Simulation summary

crystal	space group	method	result	experiment
Hf9Zr4Fe23	P31m	r2SCAN	ρ 10.05 g/cm^3; energy relative to competing phases 45 meV per atom; E_coh per atom 5.39 eV atom⁻¹; total density of states (TDOS) at E_F 0.55 per eV per atom	-
Ce2Co3Si	R-3m	PBE	ρ 8.75 g/cm^3; E_coh per atom 5.20 eV atom⁻¹; total density of states (TDOS) at E_F 1.09 per eV per atom	-
Sc2O3	R-3c	r2SCAN	ρ 3.92 g/cm^3; E_coh per atom 7.14 eV atom⁻¹	Sc2O3 (Ia-3): cohesive energy = 7.07 eV per atom (heats of formation); Sc2O3 (cubic, Ia-3): density = 3.864 g/cm³ (298 K)
Ti6AlGeH2	Fm-3m	r2SCAN	ρ 4.88 g/cm^3; energy relative to competing phases 34 meV per atom; E_coh per atom 4.48 eV atom⁻¹; total density of states (TDOS) at E_F 1.08 per eV per atom	-
B2 MnZn	-	PBE	ρ 7.24 g/cm^3; energy relative to competing phases 95 meV per atom; E_coh per atom 2.43 eV atom⁻¹; total density of states (TDOS) at E_F 0.54 per eV per atom	-
AgNiF3	Cmcm	r2SCAN+U	ρ 6.15 g/cm^3	-
NiCrF6	R-3	r2SCAN	ρ 4.09 g/cm^3; energy relative to competing phases -48 meV per atom; E_coh per atom 4.25 eV atom⁻¹	-
Y2Co15Ni2	R-3m	r2SCAN	ρ 8.19 g/cm^3; energy relative to competing phases 20 meV per atom; E_coh per atom 4.73 eV atom⁻¹; total density of states (TDOS) at E_F 0.85 per eV per atom	-
Ra2AcTaO6	I4/m	r2SCAN	ρ 9.15 g/cm^3; energy relative to competing phases -16 meV per atom; E_coh per atom 6.41 eV atom⁻¹	-
Sb2O3	I213	PBE	ρ 2.34 g/cm^3; energy relative to competing phases 73 meV per atom; E_coh per atom 4.16 eV atom⁻¹	Sb2O3 (phase not stated): cohesive energy = 4.14 eV per atom (heats of formation); Sb2O3 (valentinite, Pccn): density = 5.829 g/cm³ (298 K, X-ray cell volume)
K6AsI3	P-31c	PBE	ρ 2.19 g/cm^3; E_coh per atom 2.18 eV atom⁻¹	-
SrBr2	P21/m	r2SCAN	ρ 3.94 g/cm^3; E_coh per atom 3.90 eV atom⁻¹	SrBr2 (P4/n): cohesive energy = 3.83 eV per atom (heats of formation); SrBr2 (tetragonal, P4/n): density = 4.216 g/cm³ (298 K)
MgIr2P2	P3121	r2SCAN	ρ 9.22 g/cm^3; energy relative to competing phases 147 meV per atom; E_coh per atom 5.12 eV atom⁻¹	-
Sr2NbMoO6	P-1	r2SCAN	ρ 5.89 g/cm^3; energy relative to competing phases 2 meV per atom; E_coh per atom 6.19 eV atom⁻¹	-
NaUWO6	P21	r2SCAN+U	ρ 7.14 g/cm^3; energy relative to competing phases 25 meV per atom	-
BaB8C	P4/mmm	PBE	ρ 3.60 g/cm^3; energy relative to competing phases 82 meV per atom; E_coh per atom 6.22 eV atom⁻¹	-